Calculated properties

When Pb2SnTiS6 [#25] is calculated with PET-MAD-S 1.6 (machine-learned potential) (remark: doubtful: it includes the strain energy of another functional's geometry), the energy of formation is -0.77 eV per atom.

When AgLiTa2O6 [Cmmm] (on the lattice of NaLiTa2O6) is calculated with PBE, the mean electron mass is 0.42 electron masses.

We ran LDA on Ni3Fe [R-3m] and found that its density of states within about 0.2 eV of the Fermi level is 1.367 states/eV per atom, its mean Fermi velocity is 2.523 10⁵ m/s, its spin polarisation near the Fermi level is -48.59 % and its largest spin moment on one atom is 2.173 μB. As measured, Ni3Fe (Cu3Au type, Pm-3m) has an ordered moment of 2.97 μB (for Fe, ordered, neutron diffraction).

When cubic PbTiO3 is calculated with revTPSS (remark: doubtful), the mean electron mass is 0.68 electron masses.

We ran RPBE on a 2D sheet of MoTe2 and found that its lowest optical phonon at the zone centre (negative if imaginary) is 107.0 cm⁻¹.

We ran PBE on Mn2CoPdSb2 [#160] and found that its density is 7.917 g/cm³, its mean distance to the nearest neighbour is 2.532 Å, its lattice constant a is 4.227 Å, its lattice constant c is 21.09 Å and its mean distance from the Pd site to its 8 nearest neighbours is 2.670 Å.

We ran PBE on IrCu3Al8 [#21] and found that its volume is 15.2 Å³ per atom.

When BiSb3Te6 [#160] (-4.5% isotropic strain within the (0001) plane) is calculated with LDA, the energy relative to the unstrained cell is 31.93 meV/atom and the mean in-plane stress, positive in tension is -3.629 GPa.

We ran PBE on Pt6ZnSn [#123] and found that its lowest optical phonon at the zone centre (negative if imaginary) is 49.60 cm⁻¹.

We ran PBEsol on AuSbTe2 [P3m1] and found that its density is 7.034 g/cm³, its mean distance to the nearest neighbour is 2.770 Å, its lattice constant a is 4.893 Å, its lattice constant c is 6.535 Å and its mean distance from the Te site to its 4 nearest neighbours is 2.844 Å.

We ran r2SCAN on Cs2MgNiF6 [P4/mmm] and found that its net moment is 0.00 μB per atom.

We ran r2SCAN on Ni2ZnSi [#225] (cell parameters taken from Ni2ZnGe) and found that its net moment is 0.00 μB per atom.

When B1 TiC (+1% isotropic strain within the (111) plane) is calculated with PBE (remark: without LO-TO splitting), the top optical phonon is 503 cm⁻¹.

We ran AM05 on CrN [#194] (cell parameters taken from WN) and found that its calculated band gap is 0.00 eV.

When a 2D sheet of InSbSe3 is calculated with PET-MAD-S 1.6 (machine-learned potential), the energy of formation is -0.44 eV per atom.

When zircon-type ScPO4 (+0.5% isotropic strain within the (001) plane) is calculated with PBEsol, the lattice constant a is 6.618 Å, the lattice constant c is 5.771 Å, the density is 3.678 g/cm³, the mean distance to the nearest neighbour is 1.649 Å, the shortest distance from P to its first shell of neighbours is 1.546 Å and the longest distance from P to its first shell of neighbours is 1.546 Å. Experiment gives unstrained ScPO4 (tetragonal, I41/amd) a = 6.578, c = 5.796 Å and a density of 3.7 g/cm³.